GaN, Br_N, q = +2; DFT-PBEsol; on-site force constant of Br along the softest direction: 10.9 eV/Å²; on-site force constant of Br along the intermediate principal axis: 10.9 eV/Å²; maximum principal value of the onsite force-constant tensor Φii of the bromine atom: 11.0 eV/Å²